DFT results

| Crystal | Symmetry | Case | Method | Remark | Result | experiment |
|---|---|---|---|---|---|---|
| Be2TeSe | P-4m2 | - | DD-r2SCANH with spin-orbit coupling | - | minimum direct energy gap less the fundamental gap with the dielectric-dependent hybrid DD-r²SCANH 0.00 eV | - |
| Cd3InSe4 | I-42m | - | r2SCAN | - | E_form -0.6 eV per atom | - |
| PtAuTe4 | C2/m | - | r2SCAN+rVV10, from the optical spectrum | - | Drude plasma frequency 4.79 eV | - |
| TmOsH5 | Cmcm | - | PBEsol, with HSE06's band energies | - | electron transport lifetime τtr 11 fs; mobility of electrons along the most favourable axis, calculated with full matrix elements 53 cm² V⁻¹ s⁻¹; abs(S) at ne = 10¹⁸ cm⁻³ (same model) 540 μV/K; HSE06 electron DOS effective mass 2.36 mₑ; electron weighted mobility μw (mobility × DOS mass^(3/2)) 110 cm² V⁻¹ s⁻¹ | - |
| Gd3Si2B2 | Immm | - | r2SCAN | - | shear elastic modulus 83 GPa; modulus of elasticity in tension 197 GPa | - |
| CoBeB | P-62m | - | r2SCAN | the magnetic order is undecided | total magnetic moment per atom 0.1 μ_B/atom | - |
| Ta4CN | C2/m | (100) surface | r2SCAN | - | surface energy 3.1 J m-2 | - |
| Ca2FeMo3O12 | C2/c | - | r2SCAN+U | the magnetic order is undecided | maximum local moment m_max 3.57 μ_B; saturation magnetic polarisation Js 0.21 T; energy of the lowest non-ferromagnetic order relative to the ferromagnetic state -1 meV per magnetic atom | - |
| Cs2InBi | I41cd | - | r2SCAN+rVV10 | - | density 5.28 g/cc; E_hull (compound itself excluded from the hull) 81 meV/atom; cohesive energy 2.12 eV per atom | - |
| RbKAl2O4 | Pbca | - | r2SCAN | - | density 3.40 g/cc; E_hull (compound itself excluded from the hull) 1 meV/atom; cohesive energy 5.32 eV per atom | - |
| Cu3Al | C2/m | - | r2SCAN | - | shear elastic modulus 49 GPa; modulus of elasticity in tension 133 GPa | Cu3Al (bcc, Im-3m): Young's modulus = 81.4 GPa (polycrystal, 873 K) |
| GeSi9C10 | P3m1 | - | HSE06 | - | computed band gap 2.2 eV | - |